DFT results

Formula, Symmetry, System, Functional, Remark, Result
amorphous indium-zinc oxide (2:1 In:Zn), -, "O atom (bonded to 4 In; 3.79 Å from the defect) at interstitial H (charge -1; as H on metal; nearest metals In at 1.8 Å, In at 2.1 Å, In at 2.4 Å, Zn at 3.0 Å and Zn at 3.1 Å)", LAK on r2SCAN geometries, such values missed their lab check; a learned potential made the glass; usually not the lowest form at this charge, ¹⁷O C_Q 1.78 MHz
BN, F-43m, "Ni on B's site, charge 0, spin 3/2, about Td symmetry, nucleus: N with 4 B at 1.55 to 1.57 Å, 3.97 Å from the atom with the most spin, mean of 12 alike", r2SCAN on HSE06 geometries, in a test radical the isotropic part was over 25% off the all-electron value, a_iso(¹⁴N) 1.60 MHz; dipolar hyperfine coupling T of ¹⁴N (A∥ = A_iso + 2T) 0.42 MHz